Computed values

clean rutile TiO2(110) slab, ordered monolayer of the carboxylic acid C7H5F9O2 (R-COOH → RCOO* + H*, R = 1H,1H,2H,2H-perfluorohexyl, H* on a surface anion), 3.49 molecules/nm², 2 per cell by r2SCAN+rVV10 on rev-vdW-DF2 geometries (remark: not checked against measurements; sensitive to the slab's thickness; protons moved, so the layer isn't quite the equation's product) => reaction energy per molecule relative to the uncoated surface and gas-phase molecules (negative = favorable) -2.21 eV
bare (-111) surface of the monoclinic polymorph of HfO2, ordered monolayer of the carboxylic acid C12H25NO2 (R-COOH → RCOO* + H*, R = 11-aminoundecyl, H* on a surface anion), 2.29 molecules/nm², 1 per cell by r2SCAN+rVV10 on rev-vdW-DF2 geometries (remark: not checked against measurements) => reaction energy per molecule relative to the uncoated surface and gas-phase molecules (negative = favorable) -3.72 eV